Calculated properties

gaseous Ir(NH2)2⁻, singlet, anion of: diamidoiridium by PBE0-D3(BJ)//ωB97X-D3(BJ) -> ΔE_elec(triplet − singlet) 0.35 eV
clean Cu(111), HfCl4 adsorbed on a full inhibitor layer of butylamine (bound by BuNH2 → C4H10N* + ½ H2; 6.1 per nm²), less one molecule per cell,, simulation cell cross-section 1.48 nm² by transition-state theory on r²SCAN+rVV10 (remark: not checked against measurements; the adsorbed precursor has a lower state, perhaps behind a barrier; with estimated vibrations) -> 150 °C rate constant for desorption as the intact molecule, as log10(k/s⁻¹) 12.3
RhGe₄ [P3₁21], crystal structure from r2SCAN by LAK -> mean Fermi velocity v_F 3.61 ×10⁵ m/s
a Si vacancy with added 3 H near the interface of SiO2 on the polar faces of 4H-SiC, 3.2 Å into the 4H-SiC from interface 1, the Si face, (0001), of 4H-SiC against SiO2 by HSE06 hybrid DFT (remark: one site in one model; not checked against measurements) -> binding energy (positive if bound) relative to 3 separate atoms of interstitial H 7.0 Å into the 4H-SiC (Fermi level at the CBM of 4H-SiC) 7.36 eV
amorphous InGaZnO4 of low density (5.53 g/cm³), O atom (neighbours Ga at 1.82 Å (which has 3 O), Zn at 1.91 Å (4 O), Zn at 1.91 Å (4 O); 3.28 Å from the defect) at an O vacancy (charge +1; the missing O was bonded to 1 Ga and 2 Zn; nearest metals Ga at 1.8 Å, Zn at 1.9 Å, Zn at 2.2 Å, Zn at 3.2 Å and Zn at 3.5 Å) by LAK on r²SCAN geometries (remark: not checked against measurements; a learned potential made the glass; this form is never the stable one in HSE06) -> ¹⁷O Fermi contact term -78.0 MHz, smallest-magnitude principal component of the oxygen-17 hyperfine interaction -66.0 MHz, ¹⁷O hyperfine tensor eigenvalue of second-largest magnitude -66.0 MHz, ¹⁷O hyperfine tensor eigenvalue of greatest magnitude -101 MHz
Si, carbon interstitial, charge -1, spin 1/2, about Cs symmetry, nucleus: Si with 4 Si at 2.32 to 2.36 Å, 3.68 Å from the atom with the most spin, mean of 2 alike by HSE06 hybrid DFT (remark: the isotropic part lacks core polarization) -> A_iso(²⁹Si) -23.1 MHz, ²⁹Si anisotropic HFCC A_aniso (A∥ = A_iso + 2A_aniso) -2.57 MHz
dissociative ionization of gaseous CHF₂OCH₃ to CHF₂⁺ + OCH₃ + 2e⁻ by electron impact, parent molecule: difluoromethyl methyl ether by CCSD(T)//ωB97X-D3(BJ) -> thermochemical threshold E_th(0 K) 13.02 eV
the second intermediate in the aqueous cleavage of the Si-O bond of Si(OSiH3)2F-OSiH3 (a cluster model of SiO2) by NH3, 3 further explicit waters, etchant at 1 mol/L, associative path; at this point: adduct by ωB97M-V/SMD//B3LYP-D4 -> WBI of the Si–O bond to the leaving group 0.56, partial charge on the central Si from IAO population analysis 1.84 e, intrinsic atomic orbital (IAO) charge of the departing oxygen -0.99 e, Si-N WBO (newly formed bond) 0.44
amorphous Si₃N₄ film surface with NH₂ and NH site densities of 4.3 and 4.3 nm⁻², respectively, bis(cyclopentadienyl)ruthenium adsorbed on a full inhibitor layer of acetic acid (bound by AcOH + NH2* → C2H3O2* + NH3; 4.3 per nm²), less one molecule per cell,, simulation cell cross-section 1.16 nm² by r²SCAN+rVV10 (remark: one patch of a glass that a learned potential made; the slab has a lower form) -> minimum interatomic distance between Ru of the adsorbed molecule and H of the inhibitor layer 2.91 Å, Δz of the precursor's Ru from the undisturbed layer's top heavy atom, positive above it 0.8 Å, total Bader charge of the adsorbed molecule 0.05 e
gas-phase reaction Ge(NEtMe)4 → Ge(NHMe)(NEtMe)3 + C2H4 by ωB97M(2)//PBE0-D3(BJ) (remark: not checked against measurements) -> enthalpy of activation, ΔH‡, at T = 298 K for one step 275.1 kJ/mol
Ti_5 cluster on the clean ZrN(100) surface, most stable isomer not lying flat on the surface by r²SCAN+rVV10 -> minimum Ti–Ti distance within the cluster 2.45 Å, shortest adsorbate–N(surface) distance 1.97 Å, q_B(cluster) 1.07 e, net spin magnetisation of the cluster by Hirshfeld partitioning 0.3 Bohr magnetons, cluster/support interaction energy with the isolated cluster kept at its adsorbed geometry (positive for attraction) 11.74 eV
SiBrCl₃(ads) → SiBrCl₂(ads) + Cl(ads) on Si-terminated TaSi₂(10-12) by harmonic transition-state theory on RPBE//rev-vdW-DF2 (remark: the reactant is unbound in this method, so this means little) -> base-10 logarithm of the forward reaction rate constant in s⁻¹ at 200 °C 4.5, base-10 logarithm of the forward reaction rate constant in s⁻¹ at 300 °C 5.9, base-10 logarithm of the forward reaction rate constant in s⁻¹ at 400 °C 6.8